Calculated properties

Aem2 Ta3S2(010) on Pnma BaH2(100)
functional: r2SCAN+rVV10
remark: this method failed a lab check: work of separation
work of separation: 0.88 J m-2

film of cubic YRh2(111) on trigonal SrMg2N2(0001)
functional: r2SCAN+rVV10
remark: this method failed a lab check: work of separation
work of separation: 1.82 J m-2

P-6m2 WN(10-10) on P63mc InN(10-10)
functional: r2SCAN+rVV10
remark: this method failed a lab check: work of separation
work of separation: 2.04 J m-2

film of orthorhombic BaZnOS(010) on orthorhombic Sr2Si(010)
functional: r2SCAN+rVV10
work of separation: 0.64 J m-2
closest atomic contact across the interface: 2.94 Å
interface dipole: 0.44 eV

Mg(0001) on TiSi2(001) (C54 structure)
functional: r2SCAN+rVV10
remark: this method failed its lab check
work of separation: 1.69 J m-2
W_adh (upper limit 2 × metal surface energy): 1.33 J m-2
Young contact angle θY: 0 °

film of cubic Co(110) on orthorhombic Ti2Se(100)
functional: r2SCAN+rVV10
work of separation: 3.82 J m-2
closest atomic contact across the interface: 2.43 Å
Φ(film) − Φ(substrate): 0.85 eV

film of cubic SrN2O6(111) on rhombohedral InSe(0001)
functional: r2SCAN+rVV10
work of separation: 0.17 J m-2
closest atomic contact across the interface: 3.21 Å
interface dipole: 0.02 eV

Pnma YCuS2(100) on I-42d AgAlTe2(103)
functional: r2SCAN+rVV10
work of separation: 0.76 J m-2
closest atomic contact across the interface: 2.24 Å
interface dipole: -0.67 eV

film of cubic GeTe(110) on monoclinic MgV2O6(001)
functional: r2SCAN+rVV10
work of separation: 0.27 J m-2
closest atomic contact across the interface: 2.65 Å
interface dipole: -0.35 eV

film of trigonal BaMg2Sb2(0001) on rhombohedral Ba2BiSbO6(0001)
functional: r2SCAN+rVV10
work of separation: 1.70 J m-2
closest atomic contact across the interface: 1.95 Å
interface dipole: 1.28 eV

film of tetragonal Ta2B(101) on rhombohedral Bi2Te2Se(0001)
functional: r2SCAN+rVV10
remark: this method failed a lab check: work of separation
work of separation: 2.00 J m-2

film of orthorhombic Pb3O4(100) on tetragonal BaTiO3(110)
functional: r2SCAN+rVV10
work of separation: 1.04 J m-2
closest atomic contact across the interface: 2.01 Å
interface dipole: 0.09 eV

film of monoclinic CuAl(10-1) on cubic Ir(111)
functional: r2SCAN+rVV10
work of separation: 4.43 J m-2
closest atomic contact across the interface: 2.40 Å
Φ(film) − Φ(substrate): -1.29 eV

film of orthorhombic YF3(010) on cubic YNiBi(110)
functional: r2SCAN+rVV10
work of separation: 0.73 J m-2
closest atomic contact across the interface: 2.29 Å
interface dipole: -0.07 eV

film of hexagonal TaSi2(10-10) on tetragonal Ti5Si4(101)
functional: r2SCAN+rVV10
work of separation: 3.64 J m-2
closest atomic contact across the interface: 2.36 Å
Φ(film) − Φ(substrate): -0.64 eV

film of trigonal Li2CeP2(10-11) on orthorhombic Sb2Se3(100)
functional: r2SCAN+rVV10
work of separation: 0.45 J m-2
closest atomic contact across the interface: 2.26 Å
interface dipole: -0.98 eV